Calculated properties

r2SCAN run on CaPd₃Bi₂ in No. 12 finished: elastic constant C46 = -11.0 GPa